Calculated properties

Compound; Case; Functional; Remark; Result
amorphous oxide of In and Zn in the atomic ratio 1:1; "O atom (neighbours Zn at 1.97 Å (which has 3 O), In at 2.12 Å (5 O), In at 2.23 Å (5 O), In at 2.27 Å (6 O); 2.7 Å from the defect) at an O vacancy (charge +2; the missing O was bonded to 2 In and 2 Zn; nearest metals Zn at 2.3 Å, In at 2.5 Å, In at 2.7 Å, Zn at 3.1 Å and Zn at 3.2 Å), 1 eV line broadening, absolute energy scale set by the measured peak of ZnO"; r2SCAN with half a core hole; "such values missed their lab check; a learned potential made the glass"; "onset of the O K-edge absorption (where the cross-section reaches 0.25 Mb) 531.39 eV; centroid of the O K-edge absorption (over 528 to 548 eV) 538.33 eV; peak energy of the O K-edge absorption (1st of 2 peaks) 533.2 eV; peak energy of the O K-edge absorption (2nd of 2 peaks) 538.4 eV"
H-terminated Ge(110) except at the reaction site; reaction GeH3CH3(g) → GeH2CH3* + H* (dissociative adsorption) at two bonded surface atoms (bare Ge and bare Ge), lateral cell area of 1.36 nm²; RPBE//r2SCAN+rVV10; r2SCAN+rVV10 missed its lab check on barriers; "activation barrier (from the adsorbed state) 0.82 eV; transition-state energy (relative to the separated reactants) 0.99 eV; reverse barrier 1.77 eV; overall barrier (largest rise from any state to a later one) 0.99 eV"
InGaZnO₄ (amorphous, low density, 5.53 g/cm³); "Zn atom (bonded to 5 O; 3.67 Å from the defect) at interstitial H (charge +1; as a hydroxyl; nearest metals In at 2.6 Å, In at 2.6 Å, Zn at 2.8 Å, Ga at 3.0 Å and Ga at 3.0 Å)"; r²SCAN; "not checked against measurements; a learned potential made the glass; without the cell's charged background, about 0.2 eV higher per unit of positive charge; with the core hole its sign may differ"; "initial-state Zn 1s binding-energy shift (relative to its element's mean in the defect-free film) 0.06 eV; initial-state Zn 1s binding-energy shift (relative to the same atom without the defect) 0.05 eV"
amorphous oxide of Ga and Zn in the atomic ratio 5:1; "O atom (neighbours Ga at 1.80 Å (which has 4 O), Ga at 1.82 Å (5 O), Ga at 2.26 Å (5 O); 2.73 Å from the defect) at interstitial H (charge -1; as H on metal; nearest metals Ga at 1.7 Å, Ga at 2.0 Å, Ga at 2.2 Å, Ga at 2.7 Å and Ga at 2.9 Å)"; HSE06 ΔSCF on r2SCAN geometries; "not checked against measurements; a learned potential made the glass; usually not the lowest form at this charge; without the cell's charged background, about 0.2 eV higher per unit of positive charge"; core-level O 1s binding-energy shift (relative to its element's mean in the defect-free film) -0.55 eV
the gas-phase reaction AsH2(NiPr2) → AsH + HNiPr2; -; ωB97M(2)//PBE0-D3(BJ); "not checked against measurements; the products need a change of spin"; activation enthalpy at 298 K (one step) 170.9 kJ/mol
reaction AlH(dmap)* → Al(dmap)* + H* on Cu(111); dmap: 1-dimethylamino-2-propoxide; optB88-vdW//rev-vdW-DF2; this method puts whole depositions too far uphill; reaction energy (each species adsorbed separately) -0.11 eV
α-cristobalite SiO2(101) with 4.9 single silanols per nm²; band of the O-H stretch of weakly hydrogen-bonded OH bonded to Si (4 modes per cell), 1.6 nm² cell; PBEsol; such values missed their lab check in r2SCAN+rVV10; harmonic wavenumber (intensity-weighted mean) 3490 cm-1
amorphous HfO₂ with 6.7×10¹⁴ OH/cm²; reaction O-H* + SiMe3Cl → O-SiMe3* + HCl (SiMe3Cl = chlorotrimethylsilane), A = 1.19 nm², P = 10 Pa; transition-state theory on HSE06-D3(BJ)//r2SCAN+rVV10; "r2SCAN+rVV10 missed its lab check on sticking probabilities; a lower path may exist; one patch of a glass that a learned potential made; the adsorbed product is no minimum"; "log10 of the net rate per site in s⁻¹, ignoring competing reactions (150 °C) -0.6; log10 of the net rate per site in s⁻¹, ignoring competing reactions (250 °C) -0.5; log10 of the net rate per site in s⁻¹, ignoring competing reactions (350 °C) -0.4; log10 of the net rate per site in s⁻¹, ignoring competing reactions (450 °C) -0.3"
ferroelectric lithium niobate; substitutional Mg impurity at the Li site, μi = μi(pure element) for every species; HSE06; not checked against measurements; "formation energy with Fermi level in mid gap -1.97 eV; most stable charge with Fermi level in mid gap 1 e; formation energy with Fermi level at valence band top (charge +1) -4.58 eV; formation energy with Fermi level at valence band top (charge 0) 0.14 eV"
gaseous ZrOCl⁻; singlet, anion of: chlorooxozirconium; ωB97X-D3(BJ); -; zero-point energy 0.088 eV
Si(100)-(2×1), with one F on each dimer atom; one impact of a neutral 50 eV Ar atom, incident along the normal, on a line that passes 1.31 Å from Si 2.5 Å below the top and 0.63 Å from Si 3.9 Å below the top, slab at 0 K, depths below the host's highest atom, negative above it; r2SCAN molecular dynamics; one trajectory, not a mean; kinetic energy of the projectile (at 521 fs) 0.49 eV
a free-standing (011) film of 8 cation layers cut from monoclinic (P21/c) ZrO2; with 1 HCl taken up on each face per 38 Å² cell; PBEsol on r2SCAN+rVV10 geometries; not checked against measurements; "surface energy (mean of both faces, relative to the crystal and free HCl at 0 K) 0.46 J/m2; energy relative to the bulk monoclinic (P21/c) phase and free HCl at 0 K 135.8 meV per cation; energy change from the bare film (per HCl taken up, negative if favorable) -2.442 eV"
reaction producing GaF(OH)(OOH)(H₂O) plus Ga(OH)₃(H₂O) from Ga(OH)₂(OGaF(OH)(H₂O))(H₂O) and H₂O₂ in aqueous medium; undissociated solutes at 1 mol L⁻¹ in pure water, no explicit solvent molecules; LC-ωPBE-D3(BJ)/SMD//B3LYP-D4; checked against only a few measurements; Gibbs energy of reaction at 25 °C 53.6 kJ/mol
C₂H₄* → CH₂CH* + H* on Al/Ni-terminated NiAl(110); -; harmonic transition-state theory on RPBE//rev-vdW-DF2; -; "log10 of the backward rate constant in s⁻¹ (300 °C, per site at unit coverages) 7.5; log10 of the reaction probability per collision from the gas (300 °C) -13.4"
gaseous YCp2(NCO); -; PBE0-D3(BJ); -; "dipole moment 4.67 D; HOMO energy -6.73 eV; computed HOMO-LUMO gap 5.07 eV; zero-point energy 473.9 kJ/mol; standard entropy at 298 K 502 J/(mol K); harmonic wavenumber of the strongest infrared band 2316 cm-1"
bare Mo(110) slab; "C atom (bonded to 2 H and 2 C; C-C 1.52 Å) of intact adsorbed BuNH2, surface concentration Γ = 0.89 nm⁻²"; r2SCAN ΔSCF on r2SCAN+rVV10 geometries; "its lab check passed, but had no case like this; the hole is probably overscreened in this small cell"; core-level C 1s binding energy (from the Fermi level, calibrated to one measured line) 285.19 eV
reaction Ti(CH3CH(CH3)O)3(NH)* → Ti(CH3CH(CH3)O)3N* + H* on N/Ti-terminated TiN(100); -; r2SCAN+rVV10//rev-vdW-DF2; the same calculation in rev-vdW-DF2 missed its lab check; activation barrier from the adsorbed reactant 1.50 eV
InCp adsorbed on hydroxylated wurtzite ZnO(10-10), with 3.0 terminal OH, 3.0 bridging OH and 3.0 H2O per nm²; intact molecule, surface coverage 0.75 nm^-2; r2SCAN+rVV10; -; "net Bader charge on the adsorbate 0.03 e; vacuum level shift on adsorption -0.28 eV"
bixbyite indium oxide; substitutional Mg impurity at the In site, charge 0, spin 1/2, on the In site with 6 O at a mean 2.19 Å, about C2 symmetry, nucleus: In with 6 O at 2.12 to 2.24 Å, 4.99 Å from the atom with the most spin, mean of 2 alike; PBEsol on HSE06 geometries; "a lower, rearranged state exists; the isotropic part lacks core polarization"; "isotropic ¹¹⁵In hyperfine coupling a -12.1 MHz; axial ¹¹⁵In hyperfine coupling b (A∥ = a + 2b) 0.70 MHz"
bare Rh(111) slab; "Cl atom (bonded to Si, and to Rh of the surface; one of 3 alike) of intact adsorbed SiCl4, surface concentration Γ = 1.01 nm⁻²"; r2SCAN+rVV10; at best metastable, as a reacted form is lower; "bond length Cl-Si 2.03 Å; bond length Cl-Rh (to the surface) 2.77 Å; height above the adsorbate-free surface's top heavy atom 2.8 Å"
SiBr₂I₂ adspecies on the Si termination of Mo₃Si(110); -; r2SCAN+rVV10//rev-vdW-DF2; the same calculation in rev-vdW-DF2 missed its lab check on binding energies; "harmonic free energy of adsorption at 10 Pa (200 °C) -0.85 eV; harmonic free energy of adsorption at 10 Pa (300 °C) -0.57 eV; harmonic free energy of adsorption at 10 Pa (400 °C) -0.30 eV"
amorphous TiO₂ with 4.1×10¹⁴ OH/cm²; full inhibitor layer of pyridine (bound by pyridine + H* → C5H6N*), 1.46 nm² slab cell, inhibitor loading 1.4 molecules/nm²; r2SCAN+rVV10; "one more molecule would fit; one patch of a glass that a learned potential made"; "highest occupied level of the slab (relative to vacuum) -6.37 eV; lowest unoccupied level of the slab (relative to vacuum) -3.24 eV"
Sn(NMe2)4 adsorbed on 4H-SiC(0001), with one OH on each top Si atom; coverage 1.02 per nm², intact; HSE06-D3//r2SCAN+rVV10; "not checked against measurements; an idealized termination"; adsorption energy (negative if bound) -0.87 eV
product complex (PC) for the ligand exchange Ga(CH₃)₃(g) + AlH(CH₃)₂(g) → GaH(CH₃)₂(g) + Al(CH₃)₃(g); 2S+1 = 1; PW6B95-D3(BJ)//ωB97X-D3(BJ); not checked against measurements; enthalpy at 298 K relative to the separated reactants -101.3 kJ/mol